{"formula": "KSrP", "sg": "Pnma, No. 62", "xc": "r²SCAN+rVV10", "conduction-band effective mass [m_0]": 0.28}
{"formula": "C10H8N2Se", "sg": "P-1", "xc": "r²SCAN+rVV10", "conduction-band effective mass [m_0]": 2.60}
{"formula": "CsSmSnS3", "sg": "P21/m", "xc": "r²SCAN+rVV10", "conduction-band effective mass [m_0]": 0.53}
{"formula": "SrAl2O4", "sg": "P21", "xc": "r²SCAN", "conduction-band effective mass [m_0]": 0.44}
{"formula": "MgMoF6", "sg": "C2/m", "xc": "r²SCAN+U+rVV10", "conduction-band effective mass [m_0]": 34.00}
{"formula": "Ba2CuBr6", "sg": "P21/c, No. 14", "xc": "r²SCAN+rVV10", "conduction-band effective mass [m_0]": 15.00}
{"formula": "C12H16MoO7P", "sg": "P-1, No. 2", "xc": "r²SCAN+rVV10", "conduction-band effective mass [m_0]": 40.00}
{"formula": "Tl2SrUSe4", "sg": "P2/m, No. 10", "xc": "r²SCAN+rVV10", "conduction-band effective mass [m_0]": 2.50}